Simulation summary

Compound	Space group	Case	Theory	Result
TaRu5Al4	P4/mmm	neutral Ru on the Ta site (RuTa), 40-atom supercell	r²SCAN+SOC	density of states N(E) averaged over approximately EF ± 0.4 eV 0.627 states/eV per atom
Cs2Mo3As3	P-6m2	Pb on the As site (PbAs) (site 2 of 2), 1/12 substitution	HSE	density of states N(E) averaged over approximately EF ± 0.4 eV 0.334 states/eV per atom
Ta6AlGe	Pm-3	Si on the Al site (SiAl), 1/4 substitution	HSE	density of states N(E) averaged over approximately EF ± 0.4 eV 0.808 states/eV per atom
Ir2Pt	P-3m1	Ag on the Pt site (AgPt), 1/9 substitution	HSE	density of states N(E) averaged over approximately EF ± 0.4 eV 0.788 states/eV per atom
La4Ru4AlGa	C2	-	r²SCAN	density of states N(E) averaged over approximately EF ± 0.4 eV 0.548 states/eV per atom; isotropic shear modulus μ (Hill approximation) 28.82 GPa; VRH-averaged elastic modulus E 77.62 GPa; formation energy referenced to the C2/c phases of La2Ru2Al and La2Ru2Ga -0.006 meV atom⁻¹; Poisson's ratio (Voigt–Reuss–Hill average) 0.347; polycrystalline longitudinal elastic wave velocity vl 3.937 km s⁻¹
In8Te3Se2S3	Cm	neutral vacant Se site (VSe) (site 1 of 2), 48-atom supercell	r²SCAN+SOC	density of states N(E) averaged over approximately EF ± 0.4 eV 0.291 states/eV per atom
BaMg5Al2	Immm	-	r²SCAN+SOC	density of states N(E) averaged over approximately EF ± 0.4 eV 0.396 states/eV per atom
FeCo2	P4/mmm	-	SOGGA	density of states N(E) averaged over approximately EF ± 0.4 eV 1.079 states/eV per atom; spin polarization near EF -71.29 %; largest atomic spin magnetic moment 2.719 Bohr magnetons
Heusler MnRh2Al	-	Ni on the Mn site (NiMn), 1/8 substitution	r²SCAN	density of states N(E) averaged over approximately EF ± 0.4 eV 0.525 states/eV per atom; spin polarization near EF 54.25 %; total magnetization of the cell 32.69 Bohr magnetons; largest atomic spin magnetic moment 3.847 Bohr magnetons
La6Ge2Te3S	P-1	neutral native La interstitial (La_i), 36-atom supercell	r²SCAN+SOC	density of states N(E) averaged over approximately EF ± 0.4 eV 0.439 states/eV per atom
Pt3Ni4Al7	P4/mmm	-	AM05	density of states N(E) averaged over approximately EF ± 0.4 eV 0.415 states/eV per atom
Zr5Ag	P4/mmm	-	HSE	density of states N(E) averaged over approximately EF ± 0.4 eV 0.859 states/eV per atom
ZrS	P4/nmm	Pb on the Zr site (PbZr), 1/16 substitution	r²SCAN	density of states N(E) averaged over approximately EF ± 0.4 eV 0.537 states/eV per atom
Hf2ZrC3	P-3m1	Nb on the Zr site (NbZr), doped with 25% niobium	HSE	density of states N(E) averaged over approximately EF ± 0.4 eV 0.136 states/eV per atom
Ti8CO4	P-4m2	neutral vacant Ti site (VTi) (next to 4 O), 26-atom supercell	MS-PBEl	density of states N(E) averaged over approximately EF ± 0.4 eV 0.625 states/eV per atom
Ba2Pt3Zn6	P-62m	-	HSE	density of states N(E) averaged over approximately EF ± 0.4 eV 0.332 states/eV per atom
TaMo3Ge4Si4	Pm	neutral vacant Si site (VSi) (next to 2 Ge, 2 Mo, 2 Si and 2 Ta), 24-atom supercell	HSE	density of states N(E) averaged over approximately EF ± 0.4 eV 0.285 states/eV per atom
Nb2AlC MAX phase	P63/mmc	-	MS-PBEl	density of states N(E) averaged over approximately EF ± 0.4 eV 0.362 states/eV per atom
TaWS4	Pmmn	neutral Ta on the W site (TaW), 24-atom supercell	HSE06+D3(BJ)	density of states N(E) averaged over approximately EF ± 0.4 eV 0.339 states/eV per atom
Cu5Zn4In	P4/mmm	-	r²SCAN	density of states N(E) averaged over approximately EF ± 0.4 eV 0.211 states/eV per atom
Ti4C3O	R-3m	neutral N interstitial, 32-atom cell	mBEEF	density of states N(E) averaged over approximately EF ± 0.4 eV 0.317 states/eV per atom
TaIr	Pmma	-	mBEEF	density of states N(E) averaged over approximately EF ± 0.4 eV 0.748 states/eV per atom
Ni5GaSe8	I-4m2	N on the Se site (NSe) (next to 1 Ga and 3 Ni), 1/16 substitution	r²SCAN+rVV10	density of states N(E) averaged over approximately EF ± 0.4 eV 0.575 states/eV per atom
MoSi2-type Ti2Pd	I4/mmm	Rh on the Ti site (RhTi), 1/18 substitution	r²SCAN+SOC	density of states N(E) averaged over approximately EF ± 0.4 eV 0.801 states/eV per atom